DFT results

1. L12 CuPt₃: r2SCAN+rVV10 shear modulus 82 GPa, Young's modulus 222 GPa
2. Bi₂ZnCa (#129): r2SCAN+rVV10 shear modulus 20 GPa, Young's modulus 51 GPa
3. CuGeAs₂ (#122): DFT-r2SCAN shear modulus 18 GPa, Young's modulus 50 GPa
4. huntite-type TbGa₃B₄O₁₂: DFT-r2SCAN shear modulus 69 GPa, Young's modulus 185 GPa
5. rhombohedral Cr2Se3 (R-3): DFT-r2SCAN shear modulus 42 GPa, Young's modulus 104 GPa
6. NiAl2 (I4/mmm): DFT-r2SCAN shear modulus 78 GPa, Young's modulus 193 GPa
7. PtMg₁₁Sr (#12): DFT-r2SCAN shear modulus 20 GPa, Young's modulus 53 GPa
8. Co7Ga3 (C2/m): DFT-r2SCAN shear modulus 89 GPa, Young's modulus 230 GPa
9. TlBiP2S6 (P21): r2SCAN+rVV10 shear modulus 13 GPa, Young's modulus 34 GPa
10. Ru₂Ca₃O₇ (#139): DFT-r2SCAN shear modulus 76 GPa, Young's modulus 197 GPa
11. CoFe₃B₄ (#38): DFT-r2SCAN shear modulus 169 GPa, Young's modulus 419 GPa
12. ScSe₂S (#63): r2SCAN+rVV10 shear modulus 32 GPa, Young's modulus 83 GPa
13. HfTi5N5 (Cm): DFT-r2SCAN shear modulus 153 GPa, Young's modulus 378 GPa
14. Sn₁₆Zn₇Cd₈AuSb₃₂ (#81): r2SCAN+rVV10 shear modulus 20 GPa, Young's modulus 52 GPa
15. Ni₆La₁₂Ge (#204): DFT-r2SCAN shear modulus 7 GPa, Young's modulus 20 GPa
16. Sn₇Cd₈PdSb₈As₈ (#1): r2SCAN+rVV10 shear modulus 17 GPa, Young's modulus 45 GPa
17. Sn₂IrLi (#63): DFT-r2SCAN shear modulus 31 GPa, Young's modulus 82 GPa
18. BeTe (#129): r2SCAN+rVV10 shear modulus 16 GPa, Young's modulus 40 GPa
19. LaPt2Si2 (P4/nmm): r2SCAN+rVV10 shear modulus 58 GPa, Young's modulus 155 GPa
20. Rb2Zr3Te6 (C2/m): DFT-r2SCAN shear modulus 17 GPa, Young's modulus 43 GPa
21. Ir₅FeMg₂B₂ (#127): r2SCAN+rVV10 shear modulus 126 GPa, Young's modulus 323 GPa
22. Pd4CuSb (Cmmm): DFT-r2SCAN shear modulus 30 GPa, Young's modulus 84 GPa
23. In₂ZnAg₂S₅ (#122): DFT-r2SCAN shear modulus 18 GPa, Young's modulus 49 GPa
24. Ag24NiP23S24 (Cm): DFT-r2SCAN shear modulus 17 GPa, Young's modulus 46 GPa
25. GaMg₇ (#187): DFT-r2SCAN shear modulus 23 GPa, Young's modulus 58 GPa
26. WNb₄Se₁₀ (#160): r2SCAN+rVV10 shear modulus 28 GPa, Young's modulus 69 GPa
27. V₇MnSr₁₆O₃₂ (#12): r2SCAN+U shear modulus 70 GPa, Young's modulus 180 GPa
28. Bi₃Rb₂ (#71): r2SCAN+rVV10 shear modulus 12 GPa, Young's modulus 30 GPa
29. CdNa₄P₂ (#166): DFT-r2SCAN shear modulus 14 GPa, Young's modulus 35 GPa
30. NbO (#221): DFT-r2SCAN shear modulus 158 GPa, Young's modulus 394 GPa
31. V₃KO₇ (#59): r2SCAN+U shear modulus 21 GPa, Young's modulus 52 GPa
32. Zn₂NiTi₃ (#123): r2SCAN+rVV10 shear modulus 55 GPa, Young's modulus 146 GPa